compound & symmetry & method & hole mass (harmonic mean over directions) [m_e] \\
\hline
hexagonal WMoS$_2$Se$_2$ & No. 187 & LDA (VWN) & 0.763 \\
tetragonal In$_2$ScAlN$_4$ & No. 82 & GGA-PBEsol & 3.525 \\